amorphous Ta$_{2}$O$_{5}$ with 4.7×10¹⁴ OH/cm², HfCl4 adsorbed on a full inhibitor layer of ethanol (bound by EtOH + OH* → C2H5O* + H2O; 4.7 per nm²), 1.27 nm² periodic slab model | transition-state theory on ωB97M-V//r2SCAN+rVV10 (remark: not checked against measurements; one patch of a glass that a learned potential made; the slab has a lower form; with estimated vibrations) | log10 of the rate constant of molecular desorption in s⁻¹ (150 °C) 11.9 | log10 of the rate constant of molecular desorption in s⁻¹ (250 °C) 12.8
Cu$_{2}$O(100) with 5.6 bridging OH per 100 Å² (model for the native oxide on copper), H2 adsorbed on a full inhibitor layer of ethanol (bound by EtOH + OH* → C2H5O* + H2O; 5.6 per nm²), 1.43 nm² periodic slab model | transition-state theory on optB88-vdW//r2SCAN+rVV10 (remark: r2SCAN+rVV10 missed its lab check on layers' densities and losses) | log10 of the rate constant of molecular desorption in s⁻¹ (150 °C) 11.9 | log10 of the rate constant of molecular desorption in s⁻¹ (250 °C) 11.9 | log10 of the rate constant of molecular desorption in s⁻¹ (350 °C) 11.8 | log10 of the rate constant of molecular desorption in s⁻¹ (450 °C) 11.7
bare TiN(100) surface, (2,4-dimethylpentadienyl)(ethylcyclopentadienyl)ruthenium adsorbed on a full inhibitor layer of butanethiol (bound by BuSH → C4H9S* + ½ H2; 5.6 per nm²), less one molecule per cell,, 1.78 nm² periodic slab model | transition-state theory on optB88-vdW//r2SCAN+rVV10 (remark: not checked against measurements; its electronic state is in doubt; the reference layer relaxed to a lower form; with estimated vibrations) | log10 of the rate constant of molecular desorption in s⁻¹ (150 °C) 11.1 | log10 of the rate constant of molecular desorption in s⁻¹ (250 °C) 12.6
W(110) (clean surface), bis(ethylcyclopentadienyl)ruthenium adsorbed on a full inhibitor layer of ethanol (bound by EtOH → C2H5O* + ½ H2; 6.7 per nm²), 1.48 nm² periodic slab model | transition-state theory on rev-vdW-DF2//r2SCAN+rVV10 (remark: not checked against measurements; with estimated vibrations) | log10 of the rate constant of molecular desorption in s⁻¹ (150 °C) 12.7